Computed values

According to r²SCAN+rVV10, Pm-3m VRh3(100) on P4/nmm NdSF(001) has a shortest distance across of 2.38 Å and an interface dipole of 0.207 eV.
According to r²SCAN+rVV10, a film of FeP2(001) on trigonal SiO2(10-10), fit 2 has a shortest distance across of 1.72 Å.
At the r²SCAN+rVV10 level, a film of Ir2Si(010) on triclinic HfZrO4(001) [baddeleyite (001)] shows a shortest distance across of 1.74 Å and an interface dipole of 0.788 eV.
According to r²SCAN+rVV10, a film of Nb(110) on GdScO3(001) has a shortest distance across of 2.23 Å and an interface dipole of 2.51 eV.
At the r²SCAN+rVV10 level, P6/mmm MgB2(10-11) on Pm-3m BaSnO3(100) shows a shortest distance across of 1.38 Å and an interface dipole of 0.0469 eV.
At the r²SCAN+rVV10 level, a film of PbZrO3(001) on MgAl2O4(100) shows a shortest distance across of 1.89 Å.
According to r²SCAN+rVV10, a film of TiSi2(010) [Fddd] on SnWO4(010) has a shortest distance across of 1.65 Å and an interface dipole of 0.661 eV.
At the r²SCAN+rVV10 level, a film of tetragonal YSi2(001) on CaS(100) shows a shortest distance across of 2.82 Å and an interface dipole of 1.68 eV.
According to r²SCAN+rVV10, I4/mmm TiAl3(112) on C2/c YNbO4(010), fit 2 has a shortest distance across of 1.92 Å and an interface dipole of 0.510 eV.
At the r²SCAN+rVV10 level, a film of Al(111) on Sr4As2O(101) shows a shortest distance across of 2.50 Å and an interface dipole of 1.96 eV.
According to r²SCAN+rVV10, a film of PdCoO2(01-12) on Sc2O2S(0001) has a shortest distance across of 1.91 Å and an interface dipole of 0.784 eV.
At the r²SCAN+rVV10 level, a film of Cr2AlC(0001) on Bi2Te3(0001) shows a shortest distance across of 2.55 Å and an interface dipole of 0.0773 eV.
At the r²SCAN+rVV10 level, a film of Nb(110) on LiNbO3(11-20) shows a shortest distance across of 2.07 Å and an interface dipole of 0.423 eV.
At the r²SCAN+rVV10 level, Fm-3m Al(100) on R-3m CaCN2(01-12) shows a shortest distance across of 2.09 Å and an interface dipole of 2.10 eV.
At the r²SCAN+rVV10 level, a film of Au(110) on KPrTe2(10-14) shows a shortest distance across of 2.71 Å and an interface dipole of 1.36 eV.
According to r²SCAN+rVV10, P-6m2 NbN(10-12) on Fd-3m ZnAl2O4(100), fit 3 has a shortest distance across of 1.88 Å and an interface dipole of -2.41 eV.
According to r²SCAN+rVV10, a film of FePt(100) on t-HfO2(001) has a shortest distance across of 1.98 Å and an interface dipole of -0.587 eV.
According to r²SCAN+rVV10, a film of ZrSiS(001) on rhombohedral InSe(0001) has a shortest distance across of 3.59 Å and an interface dipole of 0.0270 eV.
According to r²SCAN+rVV10, a film of ZrTe2(0001) on CaO(100) has a shortest distance across of 3.35 Å and an interface dipole of 0.659 eV.
At the r²SCAN+rVV10 level, a film of Ta(110) on TaN(11-20) [P-62m] shows a shortest distance across of 2.03 Å.
At the r²SCAN+rVV10 level, a film of Ta(110) on ZnSiAs2(101) shows a shortest distance across of 2.53 Å and an interface dipole of 0.416 eV.
At the r²SCAN+rVV10 level, a film of Al(100) on Ba3In2O6(001) shows a shortest distance across of 1.76 Å and an interface dipole of 2.00 eV.
At the r²SCAN+rVV10 level, a film of YPt2(100) on SiO2(001) [P41212] shows a shortest distance across of 2.13 Å.
At the r²SCAN+rVV10 level, a film of NiSb2(010) on MgAl2Se4(0001) shows a shortest distance across of 3.53 Å and an interface dipole of 0.263 eV.